DFT results

Within r²SCAN, ZnPdLa (Pnma) is found to have a Bader partial charge averaged over La sites of 1.40 e, a Bader partial charge averaged over Pd sites of -1.21 e and a Bader partial charge averaged over Zn sites of -0.19 e.
MgH2P2O6·4H2O (P-1) was studied in r²SCAN+rVV10, where its B/G equals 2.78, its longitudinal acoustic velocity equals 5.44 km s⁻¹, its transverse sound velocity equals 2.68 km s⁻¹, its average sound velocity equals 3.01 km s⁻¹, its Debye temperature (Θ_D) equals 430 K and its minimum lattice thermal conductivity equals 1.4 W m-1 K-1.
Within r²SCAN, AgAu5Al4 (Immm) is found to have a perceptual lightness L* of 86, a CIE a* of 0.00, a colour coordinate b* of 1 and a metric chroma C*_ab of 1.
Within r²SCAN+rVV10, Er6IrI10 (P-1) is found to have a single-crystal elastic constant C44 of 14.4 GPa, a single-crystal elastic constant C55 of 14.0 GPa, a single-crystal elastic constant C66 of 14.2 GPa, a single-crystal elastic constant C14 of 0.4 GPa, a single-crystal elastic constant C15 of -0.1 GPa and a single-crystal elastic constant C16 of -0.4 GPa.
ordered TaGa1.5Al1.5 (P-4m2) was studied in r²SCAN, where its electric field gradient (EFG) V_zz at tantalum nuclei equals -22.7 ×10²¹ V/m², its asymmetry parameter η of the Ta EFG tensor equals 0.12, its magnitude of C_Q(Ta) equals 1740 MHz and its highest Ta NQR frequency equals 372 MHz.
Within r²SCAN, IrFeCr2 (Immm) is found to have an average volume of chromium atoms by Bader partitioning of 10.8 Å³, an average volume of iron atoms by Bader partitioning of 11.6 Å³ and an average volume of iridium atoms by Bader partitioning of 20.0 Å³.
Within r²SCAN+rVV10, AlNaRb2Sb2 (Ibam) is found to have an electric field gradient (EFG) V_zz at antimony nuclei of -15.2 ×10²¹ V/m², an asymmetry parameter η of the Sb EFG tensor of 0.20, a magnitude of C_Q(Sb) of 199 MHz and a highest Sb NQR frequency of 59.4 MHz.
Within r²SCAN, InLa2Si2 (Pbam) is found to have an unscreened plasma frequency of 2.55 eV, an rms Fermi velocity ⟨v_F²⟩^(1/2) of 4.22 ×10⁵ m/s, an electrical resistivity times electron MFP of 33.4 ×10⁻¹⁶ Ω m², a minimum plasma frequency of 1.79 eV, a ħω_p (max) of 3.38 eV and a ρλ along the most favorable axis of 18.4 ×10⁻¹⁶ Ω m².
Within r²SCAN+U+rVV10, fresnoite-type N2H8V3O8 is found to have a magnetic moment of 0.0 μB per atom.
Within r²SCAN+rVV10, CuNaK4O2S (P4/mmm) is found to have a magnitude of C_Q(Na) of 10.9 MHz, a highest Na NQR frequency of 5.43 MHz, an electric field gradient (EFG) V_zz at copper nuclei of -9.96 ×10²¹ V/m², an asymmetry parameter η of the Cu EFG tensor of 0.00, a magnitude of C_Q(Cu) of 53.0 MHz and a highest Cu NQR frequency of 26.5 MHz.
UMnTl2Cl8 (P2/m) was studied in r²SCAN+U+rVV10, where its average volume per atom equals 30 Å³/atom.
NbP4O12 (C2/c) was studied in r²SCAN shifted to the HSE06 gap, where its refractive index n for 589 nm light polarised at 47° to the c axis equals 1.66, its refractive index at 589 nm for light polarized along b equals 1.66 and its 589 nm refractive index along an indicatrix axis inclined at 20° to a equals 1.75.
Within r²SCAN, Sc2ZnSn (P4/mmm) is found to have a wavelength of the reflectance dip of 600 nm and a R_min at the reflectivity dip of 42 %.
Within r²SCAN+rVV10, La6GeSe5 (C2/m) is found to have a Bader partial charge averaged over La sites of 1.56 e, a Bader partial charge averaged over Ge sites of -1.96 e and a Bader partial charge averaged over Se sites of -1.48 e.
Within r²SCAN, GaRhNiLa (R3m) is found to have an optical reflectivity R at 450 nm of 51 %, an optical reflectivity R at 550 nm of 60 %, an optical reflectivity R at 633 nm of 55 % and an optical reflectivity R at 650 nm of 54 %.
Within r²SCAN, Al4PdLaGe2 (R-3m) is found to have an interband ε_2 at 3 eV of 13 and an interband ε_2 at 5 eV of 9.7.